r2SCAN-D4//ωB97X-D3(BJ) predicts that the product complex of the gas-phase ligand exchange Rh(Me-amd)(CO)2 + Al(CH3)3 → Rh(CH3)(CO)2 + Al(Me-amd)(CH3)2 (singlet; Me-amd: N,N'-dimethylacetamidinate) (remark: not checked against measurements) has an enthalpy minus the summed enthalpies of the isolated reactants, all at 298 K of -155.8 kJ mol⁻¹.
r2SCAN+rVV10 gives a regular Si-O bond near the interface of an amorphous SiO2 film on β-Ga2O3(-201) (1.7 Å into the amorphous SiO2 from interface 1, total charge 0, reaction: Si-O + H2O → Si-OH + H-O) (remark: one path at one site in one model; the bonds that change differ from those named; not checked against measurements) an E_IS relative to neutral site + H2O(g) of 0.35 eV, a relative energy of the transition state (zero: separated neutral site and H2O gas molecule) of 0.42 eV and an E_FS relative to neutral site + H2O(g) of -0.68 eV.
DD-PBE0 on HSE06 geometries gives C on O's site next to C on O's site in beta-Ga2O3 in C2/m (charge +1, spin 1/2, on the O site with 3 Ga at a mean 1.91 Å and the O site with 3 Ga at a mean 1.91 Å, about Ci symmetry) a spin population summed over all C atoms of 0.47 electrons, a spin population summed over all Ga atoms of 0.32 electrons and a spin population summed over all O atoms of 0.20 electrons.
r2SCAN meta-GGA gives an O-vacancy center near the dielectric/semiconductor interface of HfO2/SiO2/s-Si0.75Ge0.25(001) (strained to Si) (0.7 Å into the amorphous SiO2 from interface 1, the upper (001) face of Si0.75Ge0.25 against SiO2, total charge 0, reaction: Si-Si + HF → Si-F + H-Si) (remark: one path at one site in one model; the products have a lower arrangement; only H's modes are counted; not checked against measurements) a forward-barrier shift from zero-point motion with hydrogen of -0.174 eV, a zero-point energy of the transition state minus that of the reactant state, with deuterium of -0.123 eV, a zero-point energy correction to the reverse barrier for hydrogen of -0.100 eV, a zero-point correction to the reverse barrier with deuterium of -0.071 eV, a ZPE(final state) − ZPE(initial state), H isotope of -0.073 eV and a ZPE correction to the reaction energy (D) of -0.052 eV.
r2SCAN on HSE06 geometries gives Li on Zr's site in monoclinic ZrO2 in P21/c (charge -2, spin 1/2, about C1 symmetry, nucleus: Zr with 7 O at 2.05 to 2.25 Å, 2.23 Å from the atom with the most spin) (remark: this charge is never the stable one; the isotropic part lacks core polarization; in a test radical the isotropic part was over 25% off the all-electron value) a ⁹¹Zr anisotropic hyperfine coupling constant b (A∥ = a + 2b) of 0.54 MHz.
binary-encounter-Bethe (BEB) theory on G0W0 levels//ωB97X-D3(BJ) predicts that gaseous MgH(NEt2) (name: (diethylamido)hydridomagnesium) (remark: not checked against measurements) has a total electron-impact ionization cross section at 8 eV of 0.0754 Å², a total electron-impact ionization cross section at 10 eV of 0.532 Å², a total electron-impact ionization cross section at 12 eV of 1.39 Å², a total electron-impact ionization cross section at 15 eV of 3.47 Å², a total electron-impact ionization cross section at 20 eV of 7.56 Å² and a total electron-impact ionization cross section at 30 eV of 13.2 Å².
PBEsol (partly with r2SCAN force constants) + T-matrix and Boltzmann transport gives an interstitial Fe atom in zinc blende SeZn (defect charge +1, spin moment 3 μ_B, concentration 1·10²⁰ cm⁻³, neglecting scattering by free electrons and holes) (remark: the same calculation in r2SCAN missed its lab check on dopants that give free carriers; the defect's scattering is probably a little low; leaves out scattering by the defect's spin or reorientation) a suppression of the phonon thermal conductivity at 300 K of 33 % and an excess thermal resistivity at 300 K of 27 m K/kW.
binary-encounter-Bethe (BEB) theory on G0W0 levels//ωB97X-D3(BJ) gives gaseous Si(vinyl) (name: vinylsilicon) (remark: not checked against measurements) a total electron-impact ionization cross section at 50 eV of 9.46 Å², a total electron-impact ionization cross section at 70 eV of 9.48 Å², a total electron-impact ionization cross section at 100 eV of 8.82 Å², a total electron-impact ionization cross section at 200 eV of 6.59 Å², a total electron-impact ionization cross section at 500 eV of 3.69 Å² and a total electron-impact ionization cross section at 1000 eV of 2.20 Å².
ωB97M-V/SMD//B3LYP-D4 predicts that H3O⁺ attack on SiH2F-SiH3 (a molecular model of silicon) in water with hydrolysis of the Si–Si bond (3 extra explicit H2O, [etchant] = 1 M, associative pathway) (remark: this method missed its lab check; probably too high, as the hydronium must stay beside the bond) has a gas-phase electronic energy term in the Gibbs free energy barrier ΔG‡ at 25 °C of 214.6 kJ mol⁻¹, an implicit-solvent correction to the activation free energy at 25 °C of -124.9 kJ mol⁻¹, a zero-point vibrational energy (ZPVE) contribution to the Gibbs energy of activation at 25 °C of 8.4 kJ mol⁻¹, a thermal enthalpy contribution to ΔG‡ at 25 °C of -6.3 kJ mol⁻¹ and an entropy term (-TΔS) of the free energy barrier at 25 °C of 62.7 kJ mol⁻¹.
optB88-vdW//rev-vdW-DF2 predicts that the reaction Pt(cyclo[CH2CH2CHCHCH2CHCHCH])(CH3)2* → Pt(CH3)2* + cyclo[CH2CH2CHCHCH2CHCHCH]* on Pt(111) (remark: the same calculation in rev-vdW-DF2 missed its lab check; an adsorbate's ring lies on the surface, and has nearly left its metal) has an activation energy (E_a) relative to the adsorbed reactant state of 0.54 eV.
r2SCAN meta-GGA gives S migration by the interstitial mechanism in Si2N2O in Cmc21 (path: the lowest for long-range travel along one line, charge 0) (remark: a rival form or path lies close; not checked against measurements) a lowest eigenvalue of the saddle-point elastic dipole tensor relative to the orientation-averaged ground state (positive for lattice expansion) of 1.7 eV, a middle principal value of the elastic dipole difference between the transition state and the orientational average of the ground state, positive for expansion of 4.1 eV and a max. principal value of the migration dipole tensor, transition state minus orientational average of the ground state (> 0 for expansion) of 24.6 eV.
RPBE//r2SCAN+rVV10 gives the reaction Hf(OH)4* → Hf vacancy + Hf(OH)4(g) at a top Hf atom (originally bonded to 4 O and 3 Cl) on HfO2(-111) (monoclinic, chlorinated surface, 9.2 Cl/nm²) (surface unit cell of 1.31 nm²) (remark: not checked against measurements; a state may be metastable; includes the strain of a crowded layer; may include a rearrangement of the surface) an energy change on desorption of the etch product of 1.88 eV.